First-principles data

Sn(OMe)4 adsorbed on bare Cu(111), intact molecule, surface coverage 1.14 nm^-2; rev-vdW-DF2 (remark: partly dissociated, with a bond stretched by over 18%); shortest bond from adsorbate Sn to surface Cu: 2.50 Å